Calculated properties

crystal	symmetry	system	method	remark	result
cubic TiC (titanium(IV) carbide)	Fm-3m	Cr_i diffusion	RPBE on r2SCAN geometries	not checked against measurements	migration energy for three-dimensional diffusion 0.73 eV; formation energy of the highest transition state for Cr migration, referenced to bulk Cr 7.02 eV
orthorhombic Ni2Si (dinickel silicide)	Pnma	Ru_i diffusion, short axis b, intermediate axis a, long axis c	RPBE on r2SCAN geometries	not checked against measurements	Em along [010] 1.67 eV; formation energy of the highest transition state for Ru migration, referenced to bulk Ru 4.42 eV
NbN	P-6m2	In migration by the vacancy mechanism, on Nb's site, paired with a vacancy of Nb	r²SCAN	not checked against measurements; activation energies built on it missed their lab check	migration energy in the (001) plane 3.14 eV; Em (3D), upper bound 3.50 eV; peak energy of the highest impurity–vacancy exchange step, measured from the most strongly bound impurity–vacancy pair 1.41 eV
diffusion of the pair of substitutional Mg and a vacancy on Al sites along the Σ5 (310)[001] symmetric tilt grain boundary in L12 Al3Sc	-	-	r²SCAN	not checked against measurements	activation energy for migration along [001] 1.39 eV; activation energy for migration along [1-30] 2.34 eV; lowest-direction migration energy relative to bulk 0.30 eV; migration barrier in the easiest direction minus the bulk's, plus the segregation energy -1.09 eV
MoN	Pnma	Pd migration by the vacancy mechanism, on Mo's site, paired with a vacancy of Mo, axes b < c < a	RPBE on r2SCAN geometries	not checked against measurements; the perfect host can distort, which makes this less sure; a structure wasn't relaxed in its final electronic state; activation energies built on it missed their lab check	Em along [010] 2.54 eV; Em (3D), upper bound 2.69 eV; peak energy of the highest impurity–vacancy exchange step, measured from the most strongly bound impurity–vacancy pair 0.67 eV
O-vacancy hopping along the (100) twin boundary in monoclinic ZrO2	-	in the 0 charge state	DD-PBE0	the same calculation in r2SCAN missed its lab check; a carrier is delocalized, so it depends on the cell's size	activation energy for migration along [010] 3.30 eV
B4 zinc monoxide	-	vacancy-mediated Sc diffusion on the Zn sublattice, path: the lowest for long-range travel within one plane, charge -1	GGA-PBEsol	not checked against measurements	activation energy for migration 1.15 eV